Simulation summary

At the SevenNet-0 (machine-learned potential) level, Al1 B1 Ca1 O6 Sn1 in R3 (remark: doubtful: the cell and its end members may not have kept one structure) shows a CaB2SnO6–CaAl2SnO6 mixing energy (R-3 endmembers as reference) of 126.7 meV per atom.